Simulation summary

Formula; Symmetry; Method; Result; experiment
LiCuCrF6; C2/c; r²SCAN+U shifted to the HSE06 gap; "refractive index n along [010] at λ = 589 nm 1.58; index of refraction at 589 nm for light polarized 35° from the c-axis 1.58; index of refraction at 36° to the a-axis for a wavelength of 589 nm 1.63"; -
Ba2Ag(PO4)2; C2/m; r²SCAN shifted to the HSE06 gap; "index of refraction at 589 nm for light polarized 12° from the c-axis 1.67; index of refraction at 27° to the a-axis for a wavelength of 589 nm 1.91; refractive index n along [010] at λ = 589 nm 2.89"; -
ε-magnesium phosphate hydroxide; -; r²SCAN shifted to the HSE06 gap; "refractive index along the a axis at 589 nm 1.59; refractive index n along [010] at λ = 589 nm 1.57; RI at 589 nm (along c) 1.57"; Mg2(PO4)(OH) (holtedahlite, P31m): refractive index = 1.599 (single crystal, at 589 nm, in the basal plane), refractive index = 1.597 (single crystal, at 589 nm, along c)
C12H11N5O2S; Pc; r²SCAN+rVV10 shifted to the HSE06 gap; "index of refraction at 589 nm for light polarized 15° from the c-axis 1.95; refractive index n along [010] at λ = 589 nm 1.96; index of refraction at 30° to the a-axis for a wavelength of 589 nm 2.31"; -
C6H9Cl3O; P21/c; r²SCAN+rVV10 shifted to the HSE06 gap; "589 nm index of refraction with vibration direction approximately normal to (100) 1.60; refractive index n along [010] at λ = 589 nm 1.65; index of refraction at 589 nm for light polarized 4° from the c-axis 1.66"; -
NaTl2InBr4; P2/m; r²SCAN+rVV10 shifted to the HSE06 gap; "index of refraction at 589 nm for light polarized 22° from the c-axis 2.42; refractive index n along [010] at λ = 589 nm 2.43; index of refraction at 41° to the a-axis for a wavelength of 589 nm 2.45"; -
K2AuH; Cmcm; r²SCAN+rVV10 shifted to the HSE06 gap; "refractive index along the a axis at 589 nm 2.35; refractive index n along [010] at λ = 589 nm 2.91; RI at 589 nm (along c) 3.13"; -
C11H9F2N5OS; P-1; r²SCAN+rVV10 shifted to the HSE06 gap; "index of refraction at 39° to the a-axis for a wavelength of 589 nm 1.59; RI at 589 nm (vibration direction 41° from b) 1.94; index of refraction at 589 nm for light polarized 46° from the c-axis 2.83"; -
Cs4GeSiS6; Cm; r²SCAN+rVV10 shifted to the HSE06 gap; "refractive index n along [010] at λ = 589 nm 1.91; index of refraction at 19° to the a-axis for a wavelength of 589 nm 2.01; index of refraction at 589 nm for light polarized 54° from the c-axis 2.03"; -
ordered Rb0.5K0.5N3; I422; r²SCAN shifted to the HSE06 gap; "refractive index perpendicular to the c axis at 589 nm 1.89; RI at 589 nm (along c) 1.46"; -
AgS2IO8; C2/m; r²SCAN+rVV10 shifted to the HSE06 gap; "589 nm index of refraction with vibration direction approximately normal to (100) 1.69; refractive index n along [010] at λ = 589 nm 2.04; index of refraction at 589 nm for light polarized 5° from the c-axis 2.11"; -
RbBe4(BO3)3; Pnma; r²SCAN shifted to the HSE06 gap; "refractive index along the a axis at 589 nm 1.57; refractive index n along [010] at λ = 589 nm 1.60; RI at 589 nm (along c) 1.55"; -
uranium oxide tribromide (UOBr3); P42/mnm; r²SCAN+rVV10 shifted to the HSE06 gap; "refractive index perpendicular to the c axis at 589 nm 2.21; RI at 589 nm (along c) 1.99"; -
MgHgSn2As4; I-4; r²SCAN+rVV10 shifted to the HSE06 gap; "refractive index perpendicular to the c axis at 589 nm 4.62; RI at 589 nm (along c) 4.32"; -
RbAg2NbCl8; P-1; r²SCAN+rVV10 shifted to the HSE06 gap; "index of refraction at 41° to the a-axis for a wavelength of 589 nm 1.77; RI at 589 nm (vibration direction 35° from b) 2.12; index of refraction at 589 nm almost perpendicular to the ab-plane 2.26"; -
Lu3Mg2CrS8; R-3m; r²SCAN shifted to the HSE06 gap; "refractive index perpendicular to the c axis at 589 nm 2.47; RI at 589 nm (along c) 2.50"; -